Computed values

[the study of a defect in HSE06 (on r²SCAN+rVV10's structures)] beta-V2O5 (space group #11), point defect Mg_i: deepest defect transition level measured from the nearer of the VBM and CBM (HSE06) = 0.60 eV